r2SCAN run on Au2S2SiTe2Zn (space group C2) finished: lowest optical phonon at the zone centre (negative if imaginary) = 31.37 cm⁻¹
HSE06 run on Ba2Al3GaTe8 (space group P-42m) finished: density = 4.808 g/cm³, mean distance to the nearest neighbour = 2.774 Å, lattice constant a = 8.612 Å, lattice constant c = 6.735 Å, mean distance from Al to its 4 nearest neighbours = 2.631 Å, mean distance from Ga to its 4 nearest neighbours = 2.640 Å